Simulation summary

HSE06 (partly with r2SCAN force constants) + T-matrix and Boltzmann transport predicts that substitutional niobium on the magnesium site (NbMg) in periclase (MgO) (neutral defect with 3 unpaired electrons) (remark: the same calculation in r2SCAN missed its lab check; leaves out scattering by the defect's spin or reorientation) has a number density of defects degrading the 300 K lattice thermal conductivity by 10% of 2.6e+19 cm⁻³ and a number density of defects degrading the 300 K lattice thermal conductivity by 50% of 4.5e+20 cm⁻³.
r2SCAN + T-matrix and Boltzmann transport gives substitutional niobium on the silicon site (NbSi) in beta-SiC (defect charge +1, carrier-phonon scattering not included) (remark: this method missed its lab check on dopants that give free carriers; the defect's scattering is probably a little low; may not be converged in the phonon mesh) a number density of defects degrading the 300 K lattice thermal conductivity by 10% of 2.3e+18 cm⁻³ and a number density of defects degrading the 300 K lattice thermal conductivity by 50% of 5.8e+19 cm⁻³.
PBEsol (partly with r2SCAN force constants) + T-matrix and Boltzmann transport gives zinc in an interstitial position (Zn(i)) in bixbyite In2O3 [Ia-3] (defect charge +2, carrier-phonon scattering not included) (remark: the same calculation in r2SCAN missed its lab check on dopants that give free carriers; the defect's scattering is probably a little low) a number density of defects degrading the 300 K lattice thermal conductivity by 10% of 1.4e+19 cm⁻³ and a number density of defects degrading the 300 K lattice thermal conductivity by 50% of 2.9e+20 cm⁻³.
r2SCAN + T-matrix and Boltzmann transport gives substitutional silicon on the nitrogen site (SiN) in wurtzite GaN (direction-averaged, defect charge -1, carrier-phonon scattering not included) (remark: this method missed its lab check on dopants that give free carriers; the defect's scattering is probably a little low; the change in the bonds probably reaches beyond the atoms calculated) a number density of defects degrading the 300 K lattice thermal conductivity by 10% of 8.5e+18 cm⁻³ and a number density of defects degrading the 300 K lattice thermal conductivity by 50% of 1.3e+20 cm⁻³.
r2SCAN + T-matrix and Boltzmann transport predicts that substitutional hydrogen on the oxygen site (HO) in corundum-type Ga2O3 (direction-averaged, defect charge +1, carrier-phonon scattering not included) (remark: this method missed its lab check on dopants that give free carriers; the defect's scattering is probably a little low) has a number density of defects degrading the 300 K lattice thermal conductivity by 10% of 1.7e+20 cm⁻³.
r2SCAN + T-matrix and Boltzmann transport gives substitutional carbon on the nitrogen site (CN) in wurtzite AlN [P63mc] (charge state 0, 1 unpaired electron, isotropic average) (remark: this method missed its lab check; leaves out scattering by the defect's spin or reorientation) a number density of defects degrading the 300 K lattice thermal conductivity by 10% of 2e+18 cm⁻³ and a number density of defects degrading the 300 K lattice thermal conductivity by 50% of 4.4e+19 cm⁻³.
PBEsol (partly with r2SCAN force constants) + T-matrix and Boltzmann transport gives arsenic in an interstitial position (As(i)) in c-BN (defect charge -1, carrier-phonon scattering not included) (remark: the same calculation in r2SCAN missed its lab check on dopants that give free carriers; the defect's scattering is probably a little low; from a small supercell, whose images affect the defect strongly) a number density of defects degrading the 300 K lattice thermal conductivity by 10% of 1.6e+18 cm⁻³ and a number density of defects degrading the 300 K lattice thermal conductivity by 50% of 2.8e+19 cm⁻³.
PBEsol (partly with r2SCAN force constants) + T-matrix and Boltzmann transport predicts that Sn on Ga's site in ZnInGaO4 [R3m] (ordered model, charge +1, no free-carrier scattering, averaged over directions) (remark: the same calculation in r2SCAN missed its lab check on dopants that give free carriers; the defect's scattering is probably a little low; the real, disordered material conducts heat much less well) has a number density of defects degrading the 300 K lattice thermal conductivity by 10% of 1.7e+20 cm⁻³.
HSE06 (partly with r2SCAN force constants) + T-matrix and Boltzmann transport gives substitutional iron on the indium site (FeIn) in cubic InAs [F-43m] (neutral defect with 5 unpaired electrons) (remark: the same calculation in r2SCAN missed its lab check; leaves out scattering by the defect's spin or reorientation) a number density of defects degrading the 300 K lattice thermal conductivity by 10% of 3.1e+19 cm⁻³ and a number density of defects degrading the 300 K lattice thermal conductivity by 50% of 4.5e+20 cm⁻³.
PBEsol (partly with r2SCAN force constants) + T-matrix and Boltzmann transport gives substitutional phosphorus on the aluminum site (PAl) in sapphire (Al2O3) (neutral defect, directionally averaged) (remark: the same calculation in r2SCAN missed its lab check) a number density of defects degrading the 300 K lattice thermal conductivity by 10% of 3.6e+19 cm⁻³ and a number density of defects degrading the 300 K lattice thermal conductivity by 50% of 6.5e+20 cm⁻³.
PBEsol (partly with r2SCAN force constants) + T-matrix and Boltzmann transport gives substitutional antimony on the arsenic site (SbAs) in B3 AlAs (electrically neutral) (remark: the same calculation in r2SCAN missed its lab check) a number density of defects degrading the 300 K lattice thermal conductivity by 10% of 1.1e+19 cm⁻³ and a number density of defects degrading the 300 K lattice thermal conductivity by 50% of 1.8e+20 cm⁻³.